Crystal & Space group & System & Theory & Remark & Surface energy γ [J/m^2] \\
\hline
cubic nickel diphosphide(111) & Pa-3, cubic & spin-unpolarized & DFT (LDA) & - & 1.6 \\
GaAl4N5 & R3m & (0001) surface & r2SCAN+rVV10 & may be polar & 3.6 \\
Ba3Ca4H12Br2(10-11) & P-6, hexagonal & - & DFT (r2SCAN) & - & 0.5 \\
beryllium telluride(21-30) & P63mc, hexagonal & - & DFT (r2SCAN) & - & 0.5 \\
Hf3Si2N6(0001) & R-3m, rhombohedral & - & DFT (r2SCAN) & - & 0.6 \\
WC-type NbN & P-6m2 & (30-31) surface & DFT (r2SCAN) & - & 2.9 \\
KY2CuS4(131) & Cmcm, orthorhombic & - & DFT (r2SCAN) & - & 0.6 \\
AcRu2Ge2(110) & Fddd, orthorhombic & - & DFT (r2SCAN) & - & 1.3 \\
Hf2ZrN(100) & Cmmm, orthorhombic & - & DFT (r2SCAN) & - & 1.9 \\
LiSrCaMg2AlN4(101) & C2/m, monoclinic & - & DFT (r2SCAN) & - & 1.1 \\
Ba3Cu2ScInO5Te2(010) & Cmmm, orthorhombic & - & DFT (r2SCAN) & may be polar & 1.1 \\
Ca2Th2Ge3(310) & I213, cubic & - & DFT (r2SCAN) & - & 1.1 \\
LaPrNi8Ru2(010) & C222, orthorhombic & - & DFT (r2SCAN) & - & 1.8 \\
BeF2 & Cm & (201) surface & r2SCAN+rVV10 & - & 0.5 \\
dibismuth trimolybdenum dodecaoxide(111) & Pba2, orthorhombic & - & DFT (r2SCAN) & - & 0.3 \\
CsCuWTe4(310) & I-4, tetragonal & - & r2SCAN+rVV10 & - & 0.3 \\
NiPd3AlSi3(11-20) & R3, rhombohedral & spin-unpolarized & DFT (r2SCAN) & - & 0.9 \\
B-divanadium pentoxide(201) & C2/c, monoclinic & - & r2SCAN+U+rVV10 & - & 0.7 \\
BeZr4Ta2Br12(1-10) & P-1, triclinic & - & r2SCAN+rVV10 & - & 0.2 \\
MgMo9Zn7Al18Ge(-221) & P1, triclinic & - & DFT (r2SCAN) & - & 1.7 \\
HfIrGa5(102) & P4/mmm, tetragonal & - & DFT (r2SCAN) & - & 1.1 \\
Sc3Ti2Ge3(021) & Cmcm, orthorhombic & - & DFT (r2SCAN) & - & 1.4 \\
Ba4CuZn3Si19 & R3c & (01-11) surface & DFT (r2SCAN) & - & 1.0 \\
CuAl2PN4(112) & I-42m, tetragonal & - & DFT (r2SCAN) & may be polar & 2.6 \\
beta-trilithium vanadate(230) & - & - & DFT (PBEsol) & - & 0.5 \\
PdInSn(111) & Cmce, orthorhombic & - & DFT (r2SCAN) & - & 0.8 \\
Sn2Nb2O7 & P1 & (100) surface & r2SCAN+rVV10 & may be polar & 0.6 \\
MgCu3(11-20) & R3m, rhombohedral & - & DFT (r2SCAN) & - & 1.4 \\
Sc4AlN3(109) & Pmmn, orthorhombic & - & DFT (r2SCAN) & - & 1.3 \\
K6Bi2O & Amm2 & (112) surface & r2SCAN+rVV10 & - & 0.3 \\
Y2Be2FeSi2O10(011) & P21/c, monoclinic & - & DFT (r2SCAN) & - & 1.2 \\
YTa3N6 & P21/m & (10-2) surface & DFT (r2SCAN) & - & 1.2 \\